{"compound": "the reaction CH3C(C)CH3* + O* → CH3C(C)CH2* + OH* on Mo(110)", "method": "r²SCAN+rVV10//rev-vdW-DF2", "remark": "not checked against measurements", "reaction energy relative to isolated adsorbed species, without coadsorbate interactions [eV]": 0.39}
{"compound": "α-quartz SiO2", "system": "N-F pair (N_O–F_i), charge +1, spin 1/2, about C1 symmetry, nucleus: O with 2 Si at 1.58 to 1.64 Å, 2.63 Å from the atom with the most spin", "method": "HSE06", "smallest-magnitude principal value of the ¹⁷O hyperfine tensor [MHz]": -0.91, "principal component of A(¹⁷O) with the second-largest magnitude [MHz]": -1.05, "oxygen-17 hyperfine interaction tensor eigenvalue farthest from zero [MHz]": -12.6, "core contribution to the ¹⁷O Fermi contact term [MHz]": 2.92}
{"compound": "amorphous InGaZnO4", "system": "Ga atom (bonded to 4 O; 3.24 Å from the defect) at an O vacancy (charge 0; the missing O was bonded to 3 In and 1 Zn; nearest metals Zn at 1.6 Å, In at 2.0 Å, In at 2.3 Å, In at 2.5 Å and Zn at 3.0 Å)", "method": "HSE06 on r²SCAN geometries", "remark": "such values missed their lab check; a learned potential made the glass", "⁷¹Ga quadrupole coupling constant (C_Q) [MHz]": -18.9}
{"compound": "O3 on the bare (110) surface of rutile SnO2", "system": "0.78 intact molecules per nm²", "method": "RPBE-D3//r²SCAN+rVV10", "remark": "depends on the slab's thickness", "adsorption energy (negative if bound) [eV]": -0.58}
{"compound": "adsorbate-free Ru (0001) facet", "system": "C atom (in C12H13Ru; bonded to H, 2 C and Ru; C-C 1.44 to 1.52 Å, C-Ru 2.19 Å) of reacted (benzene)(1,3-cyclohexadiene)ruthenium (split into C12H13Ru (on Ru) and H (on Ru)), 0.99 nm⁻² coverage", "method": "PBEsol ΔSCF on r²SCAN+rVV10 geometries", "remark": "not checked against measurements; other products may be lower", "core-level C 1s binding-energy shift (relative to C bonded to H, 2 C and Ru in gaseous Ru(C6H6)(chd), 1.43, 1.52 and 2.16 Å from its heavy neighbours, after adding the adsorbate-free surface's work function) [eV]": -0.26}
{"compound": "an O vacancy in amorphous In-Ga-Zn oxide (In:Ga:Zn = 1:3:6)", "system": "154-atom sample no. 8", "method": "r²SCAN", "remark": "a learned potential made the glass; not checked against measurements; the RPA puts such levels lower in energy", "thermodynamic (+2/0) level measured downwards from the conduction band minimum, with the site optimized separately for each charge state [eV]": -0.32}
{"compound": "an O vacancy with added Cl near the interface of amorphous SiO2 on amorphous InGaZnO4", "system": "6.4 Å into the amorphous InGaZnO4 from interface 1", "method": "HSE06", "remark": "one site in one model; shallow levels aren't counted", "stable charge state across the a-InGaZnO4 band gap [e]": 1}
{"compound": "Ag_6 adsorbed on pristine β-Si3N4(0001)", "system": "most stable configuration found, no reaction with the surface", "method": "r²SCAN+rVV10", "remark": "this method missed its lab check; the surface is metastable, as it has a lower form; the flat form isn't level", "energy per atom to break the cluster up completely into isolated adatoms on the surface [eV]": 0.24, "ΔE for detaching one adatom to infinite separation on the surface [eV]": 0.37, "formation energy per atom relative to the bulk metal [eV]": 0.43, "energy released per atom on forming the adsorbed cluster from free gas-phase atoms (positive if exothermic) [eV]": 2.74, "fragmentation energy into adsorbed clusters of 4 and 2 atoms [eV]": 0.58, "fragmentation energy into adsorbed clusters of 3 and 3 atoms [eV]": 0.59}
{"compound": "Si(001)-(2×1):H surface with SB steps of the nonrebonded type, bare only at the reaction site", "system": "reaction SiH2Cl* + H* → SiH2* + HCl(g) (elimination from an adsorbed fragment; the group's Cl leaves with the other site's H) at two neighbouring atoms of a step's edge (Si-SiH2Cl and Si-H), cell cross-section 4.73 nm² parallel to the surface", "method": "HSE06-D3(BJ)//r²SCAN+rVV10 with a ωB97M-V cluster correction", "remark": "not checked against measurements; a lower path may exist; the path's product lies well above the lowest", "E_b,rev referenced to the adsorbed products [eV]": -0.02, "maximum uphill energy along the full pathway through desorption, from any state to any later one [eV]": 3.65}
{"compound": "AlN(10-10), with one OH on each top Al and one H on each top N, after replacing 4.3 OH per nm² by F", "system": "reaction OH(surface) + HF(g) → F(surface) + H2O(g), simulation cell with a 0.93 nm² cross-section parallel to the surface", "method": "RPBE//r²SCAN+rVV10", "remark": "not checked against measurements; the starting surface has a lower form", "coverage-averaged reaction energy, 0 → this coverage [eV]": -0.53, "average ΔE of reaction over the coverage range from 2.2 per nm² to the present coverage [eV]": -0.53}
{"compound": "ferroelectric orthorhombic HfO2", "system": "La on the Hf site", "method": "r²SCAN", "d_NN(La–O) at q = +1 [angstrom]": 2.21, "off-centre displacement of the La atom at charge +1 [angstrom]": 0.25, "d_NN(La–O) at q = 0 [angstrom]": 2.21, "off-centre displacement of the La atom at charge 0 [angstrom]": 0.13, "d_NN(La–O) at q = -1 [angstrom]": 2.22, "off-centre displacement of the La atom at charge -1 [angstrom]": 0.14}
{"compound": "gas-phase dissociative electron attachment e⁻ + InEt(hmds) → In(hmds) + C2H5⁻", "system": "hmds: bis(trimethylsilyl)amido", "method": "B2GP-PLYP-D3(BJ)//ωB97X-D3(BJ)", "remark": "not checked against measurements", "thermodynamic threshold energy at 0 K [eV]": 0.77}
{"compound": "a free-standing (101) film of 6 cation layers cut from tetragonal (P42/nmc) Hf0.5Zr0.5O2", "system": "indexed on a 3.6 × 3.6 × 5.2 Å cell, Hf and Zr in alternate planes, bare, doped with 2 Y for Hf and 1 O vacancy per 45 Å² cell, dopants in the outermost cation layer", "method": "r²SCAN+rVV10", "remark": "not checked against measurements; the doped film is only metastable", "dopant solution energy (bixbyite Y2O3 consumed, monoclinic HfO2 formed) [eV per Y]": -0.866, "doping-induced change in the vacuum level difference (dopant-side surface minus opposite surface) [eV]": -0.12}
{"compound": "aqueous [Al(C6H4NO2)(H2O)4]²⁺", "system": "octahedral, singlet, ligand bound by 1 carboxyl O and 1 ring N; ligand, in any protonation state: picolinate", "method": "B3LYP-D4/C-PCM with no outer waters", "O–H bond length for the most positively charged H [angstrom]": 0.972, "zero-point energy [kJ/mol]": 515.4, "number of atoms coordinated to Al": 6}
{"compound": "Σ27 (115)[1-10] symmetric tilt grain boundary in fluorite NiSi2", "method": "r²SCAN + Landauer transport", "remark": "this method missed its lab check on pure metals' clean boundaries; may not be converged", "area-normalized resistance [fΩ m²]": 4.11, "average electron reflection coefficient [%]": 68.4, "area-normalized Landauer conductance [×10¹⁵ S/m²]": 0.1663}
{"compound": "Al,Si-codoped polar orthorhombic (Pca2_1) HfO2 with Al on 12.5% and Si on 6.25% of the cation sites and compensating vacancies on 3.12% of the O sites", "system": "fully relaxed, single Hf26Al4Si2O62 SQS", "method": "LDA", "remark": "not checked against measurements", "lattice constant a [angstrom]": 5.174, "lattice parameter b [angstrom]": 4.940, "unit-cell edge c [angstrom]": 4.964}
{"compound": "the gas-phase dissociation SnH3(NHtBu) → SnH3 + NHtBu", "method": "PBE0-D3(BJ)//ωB97X-D3(BJ)", "remark": "not checked against measurements", "BDE at 0 K [eV]": 2.75}
{"compound": "oxygen-deficient antipolar Pbca ZrO2 with cation fractions of 6.25% Al and 6.25% Ga compensated by vacancies at 3.12% of the oxygen positions", "system": "fully relaxed, single Zr28Al2Ga2O62 SQS", "method": "r²SCAN", "remark": "not checked against measurements; the polar phase is strongly distorted", "energy relative to the polar orthorhombic Pca2_1 phase [meV per formula unit]": 34.3}
{"compound": "4H-SiC", "system": "F on the C site, quasi-cubic C site, spin moment 1 μB in charge state +2 and 0 μB in charge state +1", "method": "HISS", "remark": "one charge is never the lowest (negative U); such values missed their lab check", "emission linewidth at 0 K for electron capture by the +2 charge state [eV]": 0.33}
{"compound": "W(110) with its terrace covered by 5.3 Cl per nm²", "system": "etch step *WOCl3 + *Cl → WOCl4(g) (the W is an adatom, and takes Cl from the terrace), simulation cell with a 1.13 nm² cross-section parallel to the surface", "method": "RPBE//r²SCAN+rVV10", "remark": "not checked against measurements", "activation energy [eV]": 0.57, "E_a,rev (from an intermediate) [eV]": 0.04, "effective activation energy E_a,eff (largest uphill climb from any state to a later one, desorption included) [eV]": 2.40}
{"compound": "self-trapped-hole peroxide state (q = +2) in a-In-Ga-Zn-O with In:Ga:Zn = 3:2:1", "system": "on atoms within a few Å of an O site at the top of the valence band, originally bonded to Ga at 1.80 Å, Zn at 2.03 Å, In at 2.11 Å, Fermi level at the conduction band minimum, against the perfect film", "method": "HISS", "remark": "a learned potential made the glass; not checked against measurements, and a related check on crystals missed; one site in one model", "ΔE_f (charge +2) [eV]": 4.45}
{"compound": "dissociative electron capture by gaseous LaH3 to give LaH2 + H⁻", "method": "B2GP-PLYP-D3(BJ)//ωB97X-D3(BJ)", "remark": "not checked against measurements", "thermodynamic threshold energy at 0 K [eV]": 2.28}